Formula & Symmetry & Case & expt. & Method & Remark & Result \\
\hline
Ba$_{3}$HfF$_{10}$ & Cmcm & S-for-F substitution, Wyckoff position 8g (0.16, 0.6, 0.25) & - & r²SCAN with HSE06 band edges & further charges may be stable & unpaired electron count at charge +3 0.00; unpaired electron count at charge +2 1; unpaired electron count at charge +1 0.00; unpaired electron count at charge 0 1; unpaired electron count at charge -1 0.00 \\
m-HfO$_{2}$ & - & O vacancy paired with a Ca-for-Hf substitution & - & DFT (r2SCAN) & the host may rearrange around Ca_Hf–v_O(+2); a lower state of Ca_Hf–v_O(+2) may be missing & transition level ε(+2/0) measured from the VBM 0.01 eV \\
Cu$_{2}$ScO$_{4}$ & C2/c & (11$\bar{1}$)-oriented surface, outermost layer O, subsurface O and 3 Cu, from the bulk band edges & - & DFT (r2SCAN) & - & CBM depth below vacuum 6.47 eV \\
ZnInAlO$_{4}$ & Cmcm & N-for-O substitution, Wyckoff position 8g (0.24, 0.51, 0.25) & - & DD-RSH-CAM & - & transition level ε(+1/0) measured from the VBM 0.25 eV; donor ionization energy (+1/0) 4.63 eV; acceptor ionization energy (0/-1) 2.57 eV; transition level ε(0/-1) measured down from the CBM 2.32 eV \\
La3P2 & P-3m1 & - & - & r²SCAN+rVV10 & - & net magnetic moment μ 0.11 Bohr magnetons per atom \\
gamma-Sr$_{2}$GeSe$_{4}$ & - & Al-for-Ge substitution, defect formation energy minimized over growth conditions & - & r²SCAN+rVV10 with HSE06 band edges & - & defect formation energy ΔH$_{D}$,q (q = +1, E$_{F}$ = E$_{V}$) 1.10 eV; defect formation energy ΔH$_{D}$,q (q = 0, E$_{F}$ = E$_{V}$) 1.16 eV; defect formation energy ΔH$_{D}$,q (q = -1, E$_{F}$ = E$_{V}$) 1.83 eV \\
ordered CdTe$_{0.25}$Se$_{0.75}$ & Pmm2 & Te vacancy & - & hybrid DFT (HSE06) & further charges may be stable & transition level ε(+2/0) measured from the VBM 1.00 eV; transition level ε(+2/0) measured down from the CBM 0.28 eV \\
podlesnoite (BaCa$_{2}$(CO$_{3}$)$_{2}$F$_{2}$) & - & O vacancy, 16h site at (0.2, 0.16, 0.13) & - & DD-RSH-CAM & - & transition level ε(+2/+1) measured from the VBM 3.85 eV; transition level ε(+2/+1) measured down from the CBM 6.08 eV; transition level ε(+1/0) measured from the VBM 4.73 eV; donor ionization energy (+1/0) 5.20 eV; acceptor ionization energy (0/-1) 7.85 eV; transition level ε(0/-1) measured down from the CBM 2.09 eV \\
Na2Si2O5 & P21/c & (10-2) surface, ending in O over O and Si, from the bulk band edges & - & hybrid DFT (HSE06) & - & valence band maximum below the vacuum level 8.42 eV \\
YPtGe & Pnma & (001) surface, ending in PtGe over Y & - & DFT (r2SCAN) & - & surface energy 1.63 J/m² \\
YPdSi$_{2}$ & Pnma & (001)-oriented surface, outermost layer Si, subsurface Y & - & DFT (r2SCAN) & - & surface energy 1.37 J/m² \\
zinc-blende SiGe & F-43m & vacancy of Ge next to interstitial O, an ordered alloy & - & hybrid DFT (HSE06) & v_Ge–O_i(-2) can rearrange into a lower defect; the host may rearrange around v_Ge–O_i(-2); v_Ge–O_i can rearrange into a lower defect; shallow levels aren't counted & q$_{min}$ (most negative stable charge) -2 e \\
tetragonal WO$_{3}$ & P4/nmm & (111)-oriented surface, outermost layer a half-occupied layer of O, subsurface W, from the bulk band edges & WO3 (P21/c): electron affinity = 6.4 eV & hybrid DFT (HSE06) & - & CBM depth below vacuum 7.32 eV \\
InGaZnO$_{4}$ & P2/m & Sn-for-Ga substitution paired with a Ga antisite on the Zn site, ordered mixed crystal & - & hybrid DFT (HSE06) & - & pair binding energy (E$_{F}$ at the VBM, positive if bound) -0.37 eV; pair binding energy (E$_{F}$ at midgap, positive if bound) -0.37 eV; pair binding energy (E$_{F}$ at the CBM, positive if bound) -0.37 eV; pair binding energy (neutral defects, positive if bound) -0.37 eV \\
In$_{2}$Te$_{3}$ & I4$_{1}$md & Sn-for-In substitution & - & r²SCAN+rVV10 with HSE06 band edges & - & transition level ε(+1/0) measured from the VBM 0.86 eV; donor ionization energy (+1/0) 1.06 eV; acceptor ionization energy (0/-1) 1.05 eV; transition level ε(0/-1) measured down from the CBM 0.86 eV \\
Rb$_{2}$TbYO$_{4}$ & P$\bar{3}$m1 & vanadium-for-Y substitution & - & r²SCAN with HSE06 band edges & - & unpaired electron count at charge +2 0.00; unpaired electron count at charge +1 1; unpaired electron count at charge 0 2; unpaired electron count at charge -1 3 \\
chalcopyrite MgSnSb$_{2}$ & - & (101)-oriented surface, outermost layer a half-occupied layer of Sb, subsurface Mg, Sb and Sn, from the bulk band edges & - & hybrid DFT (HSE06) & - & valence band maximum below the vacuum level 4.63 eV \\
Y$_{5}$Al$_{2}$Sb & I4/mcm & (101)-oriented surface, outermost layer Y, subsurface Y and Al & - & DFT (r2SCAN) & - & WF 2.89 eV \\
ordered In$_{0.75}$Ga$_{0.25}$N & Cm & - & - & DFT (r2SCAN) & - & E$_{form}$ -0.19 eV/atom \\
Ba$_{2}$HfO$_{4}$ & I4/mmm & (001)-oriented surface, outermost layer O, subsurface Ba & - & DFT (r2SCAN) & - & outward relaxation of surface O atoms relative to the slab center -0.03 Å \\
Sr6YFe(BO3)6 & R-3 & - & - & r²SCAN+U & - & shortest B–O bond length 1.36 Å; shortest Fe–O bond length 2.03 Å; shortest Y–O bond length 2.27 Å; shortest Sr–O bond length 2.53 Å \\
BaP$_{10}$ & Cmc2$_{1}$ & (110)-oriented surface, outermost layer P, subsurface P and P, from the bulk band edges & - & hybrid DFT (HSE06) & - & valence band maximum below the vacuum level 5.42 eV \\
CaZnFe(AsO4)2(O2) & P-1 & (112) surface, ending in half a plane of Ca over O & - & r²SCAN+U & - & surface energy 0.79 J/m² \\
Cu3POSe3 & Cm & Cr on Cu's site, site 4b at 0.17 0.28 0.59 & - & r²SCAN with HSE06 band edges & - & unpaired electron count at charge +1 4; unpaired electron count at charge 0 5 \\